Simulation summary

Compound	Space group	System	Theory	Remark	Result
tetragonal Be1 Mg1 Se2	#122	-	r2SCAN	-	crystal density 3.72 g/cm³; formation energy with respect to competing phases 44 meV/atom; E_coh 3.80 eV atom⁻¹
orthorhombic B2 Ni1 Ti2	#65	-	r2SCAN+rVV10	the magnetic order is undecided	site magnetic moment (max.) 0.23 μ_B; spontaneous magnetization 0.00 T; abs(P(EF)) 0.00 %; ferromagnetic stabilization energy relative to the lowest competing magnetic order -3 meV per magnetic atom
kesterite-type Ag2ZnGeS4	-	-	r2SCAN's bands fitted to HSE06's (with spin-orbit coupling)	-	Eg used (HSE06+SOC) 2.16 eV
monoclinic Pb1 Sc2 Te4	#12	temperature: 300, carriers: electrons, doping: 19	r2SCAN	-	theoretical Eg (with SOC) 0.25 eV